Compound; Symmetry; Case; Functional; Result
Ba2Sr2Mg4Si3Ge; I4mm; -; r2SCAN+SOC; formation energy -0.5 eV per atom
monoclinic Cu2CdSnSSe3; Cm, No. 8; +3% [010] uniaxial strain; DFT-PBEsol; "strain energy per atom 4.343 meV atom⁻¹; uniaxial stress (tension positive) 2.013 GPa"